DFT results

Calculations on the decomposition of surface-bound CH₂CH(CH₂)NC(CH₃)NC(CH₂)CH₂ to surface-bound CH₃CNCH(CH₂)CH₂ and CH₂C(CH₂)N on aluminum-terminated NiAl(100) with rev-vdW-DF2 yield a N-C distance in the transition state (breaking bond) of 1.81 Å, a magnitude of the transition state's imaginary frequency (rigid slab) of 307 cm-1, a net Bader charge on the adsorbate in the transition state of -4.56 e and a zero-point correction to the forward barrier of -0.09 eV. With rev-vdW-DF2, we obtain for the decomposition of surface-bound CH₃NC(CH₃)NCH₂ to surface-bound CH₃CNCH₃ and CH₂N on aluminum-terminated Ni₂Al₃(101̄1) (remark: a much lower path may exist) a N-C distance in the transition state (breaking bond) of 2.02 Å, a magnitude of the transition state's imaginary frequency (rigid slab) of 266 cm-1, a net Bader charge on the adsorbate in the transition state of -3.06 e and a zero-point correction to the forward barrier of -0.12 eV.